First-principles data

We ran vdW-DF on a (010)-oriented IrPdSi2 surface (Pmc21) (slab thickness = 12.1 Å) and found that its calculated band gap is 0.00 eV.

When Zn5HgTe6 (P31m) is calculated with DFT (PBEsol), the calculated band gap is 0.84 eV.

We ran HISS on Pt2SrZn4 (P42/mnm) and found that its calculated band gap is 0.00 eV.

We ran hybrid DFT (HSE06) on Ca3In2Mg3 (P-62m) and found that its calculated band gap is 0.00 eV.

We ran evGW0@PBEsol on GaH6KNa2 (Fm-3m) and found that its calculated band gap is 3.38 eV.

We ran hybrid DFT (HSE06) on a (010)-oriented strontium arsenide surface (Immm) (slab thickness = 11.9 Å) and found that its calculated band gap is 0.79 eV.

We ran HISS on a sheet of Sn2PtS4Se2 (Cm) (2 layers) and found that its calculated band gap is 2.10 eV.

When the (11-20) surface of TiNbAlN (P-6m2) (6.0 Å film) is calculated with DFT (PBEsol), the calculated band gap is 0.00 eV.

We ran r2SCAN+D3(BJ) on a (010)-oriented Cd2S5Zn3 surface (Cm) (slab thickness = 7.8 Å) and found that its calculated band gap is 2.55 eV.

We ran DFT (LDA) on a (010)-oriented C4Mo2TiZr surface (C2/m) (slab thickness = 4.6 Å) and found that its calculated band gap is 0.00 eV.

When a (11-20)-oriented potassium chromite surface (P63/mmc) (slab thickness = 4.6 Å) is calculated with hybrid DFT (HSE06) (remark: not the ground state), the calculated band gap is 1.87 eV.

We ran HISS on Ti4MoN4 (I4/m) and found that its calculated band gap is 0.00 eV.